First-principles data

At the r2SCAN + Landauer transport level, the H-doped (10-11)[1-210] symmetric tilt grain boundary in hcp Ru (interstitial, 2.53 solute atoms/nm²) (remark: this method missed its lab check on pure metals' clean boundaries) shows a Δγ_GB (specific resistance change from the clean GB) of 0.019 fΩ m², a resistance-area product of 0.302 fΩ m², a R̄ of 33.0 % and a conductance per area from the Landauer formula of 1.090 ×10¹⁵ S/m².
According to LAK + Landauer transport, S at the Σ7(321)[-111] symmetric tilt GB in fcc Cu (occupying Cu lattice sites, 4.18 solutes per nm²) (remark: the same calculation in r2SCAN missed its lab check on pure metals' clean boundaries; may not be converged) has a Δγ_GB (specific resistance change from the clean GB) of 0.55 fΩ m², a resistance-area product of 0.712 fΩ m², a R̄ of 44.8 % and a conductance per area from the Landauer formula of 0.6294 ×10¹⁵ S/m².
At the PBEsol + Landauer transport level, Al at the Σ13 (510)[001] symmetric tilt grain boundary in bcc Mo (substituting for Mo, 1.32 solute atoms per nm²) (remark: the same calculation in r2SCAN missed its lab check on pure metals' clean boundaries; may not be converged) shows a Δγ_GB (specific resistance change from the clean GB) of 0.098 fΩ m², a resistance-area product of 0.658 fΩ m², a R̄ of 45.5 % and a conductance per area from the Landauer formula of 0.6922 ×10¹⁵ S/m².